According to DFT (r2SCAN), Au as a dilute alloying solute in YSi2 (P6/mmm, No. 191) (remark: it replaces Si) has a solution enthalpy at the solid solubility limit of -0.64 eV, a ΔV on adding the solute of 3.7 Å³ per solute atom and a binding energy Eb of the most strongly bound adjacent solute–vacancy pair of -0.74 eV.
At the hybrid DFT (HSE06) level, Ba3Al2Se6 (11-1) (C2/c, No. 15) (top layer Se, then Ba, from the bulk band edges) shows an E_vac − E_CBM of 1.89 eV.
At the r²SCAN with HSE06 band edges level, a missing calcium atom in pyroxene CaZnGe2O6 (remark: further charges may be stable) shows a spectral width of the emission at room temperature (e⁻ capture, initial q = -1) of 0.68 eV.
According to DFT (r2SCAN), the (001) surface of Sr2Pt4Ga3Al (P-4m2) (ending in half a plane of Sr over Pt) has a vacuum work function of 2.23 eV.
At the DFT (r2SCAN) level, a neutral Si vacancy in Ba3Ga3NbSi2O14 (P321) (Si-rich) shows a defect formation energy of 12.56 eV.
At the r²SCAN+rVV10 with HSE06 band edges level, praseodymium substituting for tungsten in WS2 (P-6m2, No. 187) (site at 0 0 0, multiplicity 1, Wyckoff letter a) (remark: further charges may be stable) shows a zero-phonon line (ZPL) for electron capture at q = 0 of 1.40 eV, a relaxation energy for electron capture in charge state 0 of 0.03 eV, an Eem (radiative e⁻ capture, initial charge 0) of 1.37 eV and a spectral width of the emission at room temperature (e⁻ capture, initial q = 0) of 0.09 eV.
According to PBE0, zirconium substituting for gallium paired with carbon substituting for oxygen in beta-Ga2O3 (C2/m, No. 12) (remark: C_O–Zr_Ga(+4) has rearranged away from the named sites; C_O–Zr_Ga(+4) may not be converged) has an ε(4+/1+) − Ev of 2.44 eV.
At the DFT (r2SCAN) level, nitrogen substituting for oxygen paired with gallium substituting for zirconium in monoclinic ZrO2 (P2_1/c, No. 14) shows a lowest calculated energy vs. the NN pair (charge -2, separation 4.63 Å) of 0.02 eV and a lowest calculated energy vs. the NN pair (charge -2, separation 4.94 Å) of 0.05 eV.
According to DFT (r2SCAN), SrCu2(SeO3)2Cl2 (001) (P2_1, No. 4) (top layer Cu, then SeO2Cl) has a surface energy per unit area of 0.30 J m-2.
At the hybrid DFT (HSE06) level, a nitrogen-on-aluminum antisite in ordered Ga0.5Al0.5N (Pmc2_1, No. 26) shows an ε(2+/1+) − Ev of 1.13 eV, an Ec − ε(2+/1+) of 3.24 eV, an ε(1+/0) − Ev of 2.21 eV and an Ec − ε(1+/0) of 2.17 eV.
At the DFT (r2SCAN) level, orthorhombic SrSnO3 (Pnma) shows a first-neighbor distance r(Sn–O) of 2.06 Å and a first-neighbor distance r(Sr–O) of 2.52 Å.
According to DFT (r2SCAN), Sb as a dilute alloying solute in CaAg2Ge2 (I4/mmm, No. 139) (remark: it replaces Ge) has a solution enthalpy at the solid solubility limit of 0.53 eV and a ΔV on adding the solute of 12.4 Å³ per solute atom.
At the r²SCAN with HSE06 band edges level, aluminum substituting for magnesium in Mg2GeS4 (Pnma, No. 62) (site at 0 0 0, multiplicity 4, Wyckoff letter a) shows a no. of unpaired electrons for defect charge +1 of 0.00, a no. of unpaired electrons for defect charge 0 of 1 and a no. of unpaired electrons for defect charge -1 of 0.00.
At the DFT (r2SCAN) level, Ca2Mn3CuGe4 (001) (P-4m2, No. 115) (top layer a half-occupied layer of Ca, then Ge and 2 Mn and, on the other side, top layer a half-occupied layer of Ca, then Ge and MnCu) shows an average surface energy of the two slab faces of 1.17 J m-2 and a half the trace of the mean surface stress tensor (tensile positive) of 0.7 N/m.
According to DFT (r2SCAN), Heusler ScCu2In (Fm-3m, No. 225) has a first-neighbor distance r(Cu–In) of 2.75 Å and a first-neighbor distance r(Sc–Cu) of 2.75 Å.
According to r²SCAN with HSE06 band edges, B on C's site in 24R-SiC (R3m) (site 3a at 0 0 0.24, in the growth that favours it most) has a ΔHf (EF = E_VBM + Eg/2) of 1.60 eV.
According to DFT (r2SCAN), an excess electron self-trapped as a small polaron in SrCa2O3 (P-3m1, No. 164) (remark: no self-trapped carrier was found) has a trapping energy of 0.00 eV.
At the r²SCAN on a learned potential's paths level, migration of the zirconium vacancy in omega-phase Zr (path: the easiest) shows a migration barrier of 0.22 eV.
At the DD-RSH-CAM level, O on P's site in orthorhombic SiP (Cmc21) (site 4a at 0 0.11 0.35) shows an ε(1+/0) − Ev of 0.80 eV, an Ec − ε(1+/0) of 1.17 eV, an ε(0/1−) − Ev of 0.89 eV and an Ec − ε(0/1−) of 1.08 eV.
At the r²SCAN with HSE06 band edges level, C on In's site in bixbyite In2O3 (Ia-3) (site 24d at 0.28 0 0.25, in the growth that favours it most) shows a ΔHf (EF = E_VBM + Eg/2) of 1.27 eV.
According to DFT (r2SCAN), As as a dilute alloying solute in TiFe6Ge6 (P6/mmm, No. 191) (remark: it replaces Ge) has a solution enthalpy at the solid solubility limit of 0.53 eV and a ΔV on adding the solute of 1.6 Å³ per solute atom.
At the r²SCAN+rVV10 with HSE06 band edges level, a magnesium self-interstitial in Mg3Te2Se (Cc, No. 9) (remark: further charges may be stable) shows a no. of unpaired electrons for defect charge +2 of 0.00, a no. of unpaired electrons for defect charge +1 of 1 and a no. of unpaired electrons for defect charge 0 of 0.00.
At the DFT (r2SCAN) level, BaPd3Cu2 (0001) (P6/mmm, No. 191) (top layer a half-occupied layer of BaCu2, then 3 Pd) shows a surface relaxation Δz of the outer Ba atoms (relative to the slab center, outward positive) of -0.30 Å and a surface relaxation Δz of the outer Cu atoms (relative to the slab center, outward positive) of -0.15 Å.
According to r²SCAN with HSE06 band edges, nitrogen substituting for oxygen in scheelite ZrGeO4 (at the defect's most favorable μ limit) has an E_f(q = +1, EF = E_VBM) of 1.68 eV, an E_f(q = 0, EF = E_VBM) of 3.00 eV and an E_f(q = -1, EF = E_VBM) of 5.34 eV.
According to r²SCAN with HSE06 band edges, a missing hafnium atom in Hf3SnO8 (P2, No. 3) (Wyckoff position 1a at (0, 0, 0), chemical potentials most favourable to the defect) has an E_f(q = -3, EF = E_VBM) of 13.76 eV and an E_f(q = -4, EF = E_VBM) of 16.07 eV.
At the DFT (r2SCAN) level, scheelite-type SrWO4 (112) (top layer O, then O, from the bulk band edges) shows an ionization potential of 7.69 eV.
According to DD-RSH-CAM, fluorine substituting for sulfur in Y2S3 (Pnma, No. 62) (on the 4c site with fractional coordinates (0.27, 0.25, 0.19)) has an ε(1+/0) − Ev of 1.64 eV and an Ec − ε(1+/0) of 0.02 eV.
At the DFT (r2SCAN) level, an oxygen interstitial paired with carbon substituting for silicon in beta-Si3N4 (P6_3/m, No. 176) (remark: C_Si–O_i(+2) can rearrange into a lower defect; C_Si–O_i(0) can rearrange into a lower defect; C_Si–O_i can rearrange into a lower defect; the host may rearrange around C_Si–O_i(+2)) shows an ε(2+/0) − Ev of -0.44 eV.
According to hybrid DFT (HSE06), K2AuSb (310) (Cmcm, No. 63) (top layer Sb, then 2 K, from the bulk band edges) has an ionization potential of 3.12 eV.
At the hybrid DFT (HSE06) level, MgBeSi2P4 (101) (I-4, No. 82) (top layer a half-occupied layer of Mg, then P and Si, from the bulk band edges) shows an ionization potential of 5.79 eV.
At the hybrid DFT (HSE06) level, La2O2Te (101) (I4/mmm, No. 139) (top layer La, then O, from the bulk band edges) shows an E_vac − E_CBM of 0.27 eV.
At the r²SCAN with HSE06 band edges level, interstitial O in Sr2TiO(PO4)2 (Cc) shows a zero-phonon line (ZPL) for electron capture at q = +1 of 2.92 eV, a relaxation energy for electron capture in charge state +1 of 1.38 eV, a ⟨ħω⟩ (e⁻ capture, initial q = +1) of 74 meV, a lower bound to the Huang-Rhys S factor for electron capture at a centre in charge state +1 of 18.5, a classical activation energy for non-radiative electron capture by a centre of charge +1 of 0.43 eV and an Eem (radiative e⁻ capture, initial charge +1) of 1.55 eV.